DFT results

a-SiO$_{2}$ (4.1 OH/nm²), band of the O-H stretch of hydrogen-bonded OH bonded to Si (the 3rd highest in wavenumber of 3 such; one mode per cell) at the reacting site before the step O-H* + (O)2Hf(NEtMe)2* → (O)3Hf(NEtMe)* + HNEtMe (earlier: Hf(NEtMe)4 binds at O-H and loses NEtMe as HNEtMe, then the grafted group loses NEtMe as HNEtMe to another O-H), 1.5 nm² per periodic cell
functional: rev-vdW-DF2
remark: such values missed their lab check in r2SCAN+rVV10; one small patch, and a learned potential made the glass
harmonic frequency ω: 3278 cm⁻¹